Crystal	Space group	Functional	Result
Bi2PbSnO6	R-3	PBEsol	lowest zone-center optical phonon frequency (negative if imaginary) 59.31 1/cm; ε_∞ (isotropic average) 5.997; average lattice thermal conductivity at 300 K 2.155 W m⁻¹ K⁻¹; 300 K lattice thermal conductivity (LTC) transverse to the c axis 2.323 W m⁻¹ K⁻¹; κ_ph ∥ c at 300 K 1.819 W m⁻¹ K⁻¹; Tr(κ_L)/3 at 300 K with zero isotopic mass variance 2.157 W m⁻¹ K⁻¹
RuNiCu	P4mm	HISS	net spin moment 1.00 μ_B/atom